Simulation summary

hydroxylated m-HfO2(-111) slab with 2.3 singly coordinated and 2.3 bridge-bonded OH groups per nm² of surface, Hf atom (bonded to 4 O, and to 2 O of the surface) of intact adsorbed Hf(OMe)4, surface coverage 0.76 nm⁻² / PBEsol ΔSCF on r2SCAN+rVV10 geometries (remark: not checked against measurements; a bond of the surface opens; less sure for a transition metal in a compound) / core-level Hf 4f7/2 binding-energy shift (relative to Hf bonded to 4 O in gaseous Hf(OMe)4) -0.15 eV
(101) surface of α-cristobalite SiO2 with a single-silanol density of 4.9 nm⁻², Hf atom (in C9H17HfN2O3; bonded to 2 N and C, and to 2 O of the surface) of the adsorbed product of the step O-Hf(C5H5)(NMe2)2* + O3 → O-Hf(NMe2)2(C5H5O3)* (earlier: HfCp(NMe2)3 binds at O-H and loses NMe2 as HNMe2), surface coverage 0.61 nm⁻² / HSE06 ΔSCF on r2SCAN+rVV10 geometries (remark: not checked against measurements; the product may have lower forms; less sure for a transition metal in a compound) / ΔBE(Hf 4f7/2) relative to Hf bonded to 3 N and 5 C in HfCp(NMe2)3(g) 1.07 eV
β-Si3N4 (0001) facet functionalized with NH2 at 6.0/nm² and NH at 6.0/nm², Hf atom (in Cl2H3HfN2; bonded to 2 N and 2 Cl, and to 4 N of the surface) of the adsorbed product of the step N-HfCl3* + N2H4 → N-HfCl2(NHNH2)* + HCl (earlier: HfCl4 binds at N-H and loses Cl as HCl), surface coverage 0.67 nm⁻² / HSE06 ΔSCF on r2SCAN+rVV10 geometries (remark: not checked against measurements; the product may have lower forms; less sure for a transition metal in a compound) / hafnium 4f7/2 core-electron binding energy shift (ΔCEBE) from Hf bonded to 4 Cl in gaseous HfCl4 -4.30 eV